Q: What does PBE+D3(BJ) give for MgSn2ZnO4 (P4/nmm) (at 2 GPa)?
A: The unit-cell edge length a is 3.853 Å, the c is 15.10 Å, the D_calc is 5.793 g/cm3, the mean nearest-neighbour distance is 2.061 Å, the d_min(O–first shell) is 1.991 Å and the maximum first-shell bond length around oxygen is 2.244 Å.

Q: What does MACE-MPA-0 (machine-learned potential) give for Fe2GaB2 (Cmmm)?
A: The B0 is 180 GPa.